Calculated properties

Q: What does r2SCAN on r2SCAN+rVV10 geometries give for a surface O atom (bonded to 2 Hf; 0.1 Å below the adsorbate-free surface's top heavy atom) beside intact adsorbed SiMe3(NHSiMe3) on clean m-HfO2(001) (at a coverage of 0.95/nm²) (remark: the surface is metastable, as it has a lower form; at best metastable, as a reacted form is lower; a bond of the surface opens)?
A: The Q_Bader of O (ground state) is -1.24 e and the Q_Bader of O (final state, incl. core-hole charge) is -0.74 e.

Q: What does r2SCAN on r2SCAN+rVV10 geometries give for a surface O atom (bonded to Si, and to Al of the adsorbate; 0.4 Å below the adsorbate-free surface's top heavy atom; one of 2 alike) beside the adsorbed product of the step O-H* + O-AlCl2* → (O)2AlCl* + HCl (earlier: AlCl3 monomer binds at O-H and loses Cl as HCl) on α-cristobalite SiO2 (101) with silanol number α_OH = 4.9 nm⁻² (single silanols) (at a coverage of 0.61/nm²) (remark: the product may have lower forms)?
A: The Q_Bader of O (ground state) is -1.62 e, the Q_Bader of O (final state, incl. core-hole charge) is -0.89 e and the max–min spread in initial-state O 1s chemical shifts among like atoms is 0.07 eV.

Q: What does r2SCAN on r2SCAN+rVV10 geometries give for an O atom (bonded to C and Si, and to Ta of the surface; O-C 1.43 Å, O-Si 1.84 Å, O-surface Ta 2.21 Å; one of 2 alike) of intact adsorbed Si(OEt)4 on clean, distorted cubic TaN(100) surface (at a coverage of 0.65/nm²) (remark: the thin slab distorts; the surface is metastable, as it has a lower form)?
A: The Q_Bader of O (ground state) is -1.34 e.

Task: estimate the r2SCAN on r2SCAN+rVV10 geometries result for an O atom (in C4H13HfN2O; bonded to H and Hf; accepting an H bond from O) of the adsorbed product of the step O-Hf(NMe2)3* + H2O → O-Hf(NMe2)2(OH)* + HNMe2 (earlier: Hf(NMe2)4 binds at O-H and loses NMe2 as HNMe2) on hydroxyl-terminated hexagonal La2O3(0001) with a surface OH density of 10.0 nm⁻² (at a coverage of 0.83/nm²) (remark: one of several forms of this termination; the surface is metastable, as it has a lower form; the product may have lower forms; a little less sure, as it converged slowly).
Answer: Q_Bader of O (final state, incl. core-hole charge) -0.81 e and Bader electron gain ΔN of the adsorbate in response to core ionization (overestimates the transferred charge) 0.19

Q: What does r2SCAN on r2SCAN+rVV10 geometries give for an O atom (bonded to C and Al; accepting an H bond from O; one of 3 alike) of intact adsorbed Al(OMe)3 on hydroxylated α-Al2O3(0001), with 15.3 bridging OH per nm² (coverage 0.73 per nm²)?
A: The Q_Bader of O (ground state) is -1.38 e, the Q_Bader of O (final state, incl. core-hole charge) is -0.77 e, the Bader electron gain ΔN of the adsorbate in response to core ionization (overestimates the transferred charge) is 0.10 and the max–min spread in initial-state O 1s chemical shifts among like atoms is 0.39 eV.

Q: What does r2SCAN on r2SCAN+rVV10 geometries give for an O atom (in F2HOTi; bonded to H and Ti, and to Ti of the surface; donating an H bond to O) of the adsorbed product of the step O-TiF3* + H2O → O-TiF2(OH)* + HF (earlier: TiF4 binds at O-H and loses F as HF) on OH-terminated anatase TiO2(001) (4.7 terminal OH nm⁻²) (at a coverage of 0.78/nm²) (remark: the real surface's full reconstruction is left out; the product may have lower forms)?
A: The Q_Bader of O (ground state) is -1.25 e, the Q_Bader of O (final state, incl. core-hole charge) is -0.82 e and the Bader electron gain ΔN of the adsorbate in response to core ionization (overestimates the transferred charge) is 0.34.

Task: estimate the r2SCAN on r2SCAN+rVV10 geometries result for a surface O atom (bonded to 2 Zn, and to Si of the adsorbate; 1.5 Å below the adsorbate-free surface's top heavy atom) beside reacted SiHCl3 (split into Cl2HSi (on O) and Cl (on Zn)) on ZnO(10-10) (wurtzite), fluorinated, 11.9 F per square nanometre (at a coverage of 0.75/nm²) (remark: the surface is metastable, as it has a lower form; other products may be lower).
Answer: Q_Bader of O (ground state) -1.46 e and Q_Bader of O (final state, incl. core-hole charge) -0.88 e

Task: estimate the r²SCAN result for Cr on Ti's site in tetragonal SrTiO3 (I4/mcm) (charge +2) (remark: metastable, as the same atoms form a lower defect).
Answer: average net Bader charge of 2 oxygen atoms at a distance of 1.7 Å from the defect centre -1.03 e, average net Bader charge of 2 oxygen atoms at a distance of 1.8 Å from the defect centre -1.08 e, average net Bader charge of 2 oxygen atoms at a distance of 2.1 Å from the defect centre -1.25 e, Sr Bader charge (one atom, 3.3 Å from the defect center) 1.64 e, average net Bader charge of 5 strontium atoms at a distance of 3.4 Å from the defect centre 1.64 e and average net Bader charge of 2 strontium atoms at a distance of 3.5 Å from the defect centre 1.64 e